First-principles data

LaLuO2Te [#129] (temperature: 300) was studied in Boltzmann equation in PET-MAD, on a structure that the potential relaxed and DFT didn't, where its proportion of lattice thermal conductivity due to interband phonon tunnelling at 300 K (Boltzmann transport, machine-learned interatomic potential) equals 2 %, its fraction of the scattering of heat-carrying phonons arising from four-phonon (4ph) processes at 300 K in a Boltzmann transport calculation with a machine learning interatomic potential (MLIP) equals 10 % and its phonon mean-free-path at a normalised accumulated thermal conductivity of 0.5 at 300 K (Peierls–Boltzmann equation, ML interatomic potential) equals 16.5 nm.
Within r2SCAN+rVV10, CaSnN2 [#166] is found to have a net magnetization of 0.00 μB per atom.
Cs3MgI4Br [I4/mcm] was studied in r2SCAN+rVV10, where its G equals 6.9 GPa and its elastic modulus equals 17.3 GPa.
Within r2SCAN meta-GGA, ZrSiS [P4/nmm] is found to have a flat-surface absorptance averaged over the solar spectrum of 54 % and a visible light transmittance of a film 200 nm thick of 0.0 %.
Sc2NF2 [P-3m1] (wavelength: 633, thickness: 10) was studied in PBE, for the best-conducting or the mean polarisation, where its lowest plasmon energy ħω_p (highest-conductivity or averaged polarization) equals 2.05 eV and its photon energy at which the interband ε2 reaches 1 for the best-conducting or the mean polarization equals 2.22 eV.
Within r2SCAN meta-GGA, phi-AgIn2 [#140] is found to have a net magnetization of 0.00 μB per atom.
LaY2IrI3 [P21/m] was studied in r2SCAN+rVV10, where its formation energy equals -1.35 eV atom⁻¹.
BaGeAs2 [#122] was studied in r2SCAN+rVV10, where its volume per atom equals 27.9 Å3/atom.